DFT results

At the PBEsol level, ordered SnS0.5Se0.25Te0.25 (space group No. 160) (lattice parameters set to Pb4S2SeTe values) shows a mean distance to the nearest neighbour of 2.919 Å and a mean distance from the Sn site to its 6 nearest neighbours of 3.050 Å.
According to r²SCAN, BaTiN2 (space group No. 129) (lattice parameters set to BaHfN2 values) has a mean distance to the nearest neighbour of 2.181 Å and a mean distance from the Ti site to its 5 nearest neighbours of 2.092 Å.
At the PBEsol level, WV4C5 (space group No. 187) (lattice parameters set to WMo4C5 values) shows a mean distance to the nearest neighbour of 2.175 Å and a mean distance from the V site to its 6 nearest neighbours of 2.176 Å.
At the r²SCAN level, hafnium disilicide (space group No. 63) (lattice parameters set to NbSi2 values) shows a mean distance to the nearest neighbour of 2.495 Å and a mean distance from the Hf site to its 10 nearest neighbours of 2.713 Å.
At the r²SCAN level, YGa3N4 (space group Pmm2) (on the lattice of InGa3N4) shows a mean distance to the nearest neighbour of 1.962 Å and a mean distance from the Y site to its 4 nearest neighbours of 2.188 Å.
According to HSE06, Li5CuO4 (space group No. 12) (ε_biax = -1.5% in the (100) plane, all other strains zero) has a mean distance to the nearest neighbour of 1.869 Å, a shortest distance from O to its first shell of neighbours of 1.830 Å and a longest distance from O to its first shell of neighbours of 1.946 Å.
According to r²SCAN, Sr2SeH2 (space group No. 139) (strained +6.75% in shear between [110] and [001]) has a mean distance to the nearest neighbour of 2.583 Å, a shortest distance from Se to its first shell of neighbours of 3.168 Å and a longest distance from Se to its first shell of neighbours of 3.482 Å.
According to r²SCAN, Ta2PtAl3 (space group No. 166) (lattice parameters set to Ta2CoAl3 values) has a mean distance to the nearest neighbour of 2.583 Å and a mean distance from the Pt site to its 6 nearest neighbours of 2.448 Å.
According to r²SCAN, TiAuGa (space group F-43m) (-3.6% biaxial strain in the (001) plane, other dimensions held) has a mean distance to the nearest neighbour of 2.558 Å, a shortest distance from Ga to its first shell of neighbours of 2.558 Å and a longest distance from Ga to its first shell of neighbours of 2.558 Å.
According to r²SCAN, Ga2PSb (space group I-42d) (on the lattice of In2PSb) has a mean distance to the nearest neighbour of 2.637 Å and a mean distance from the Ga site to its 4 nearest neighbours of 2.699 Å.
At the r²SCAN level, NbZrTa2N4 (space group No. 25) (lattice parameters set to HfZrTa2N4 values) shows a mean distance to the nearest neighbour of 2.210 Å and a mean distance from the Nb site to its 6 nearest neighbours of 2.254 Å.
According to r²SCAN, MgAg3 (space group P63/mmc) (on the lattice of PdAg3) has a mean distance to the nearest neighbour of 2.860 Å and a mean distance from the Mg site to its 12 nearest neighbours of 2.864 Å.
According to HSE06, ordered In0.8Al0.2P0.2As0.8 (space group No. 160) (-3% strain along the [11-20] axis, no transverse cell relaxation) has a mean distance to the nearest neighbour of 2.534 Å, a shortest distance from Al to its first shell of neighbours of 2.440 Å and a longest distance from Al to its first shell of neighbours of 2.532 Å.
According to PBEsol, Ca2P (space group No. 58) (lattice parameters set to Sr2P values) has a mean distance to the nearest neighbour of 2.956 Å and a mean distance from the Ca site to its 3 nearest neighbours of 3.002 Å.
At the r²SCAN level, scheelite-type barium tungstate (space group No. 88) (ε_biax = +3% in the (001) plane, all other strains zero) shows a mean distance to the nearest neighbour of 1.954 Å, a shortest distance from Ba to its first shell of neighbours of 2.780 Å and a longest distance from Ba to its first shell of neighbours of 2.905 Å.
At the r²SCAN level, CaCu3B (space group No. 99) (lattice parameters set to CaPd3B values) shows a mean distance to the nearest neighbour of 2.314 Å and a mean distance from the Cu site to its first shell of neighbours of 2.135 Å.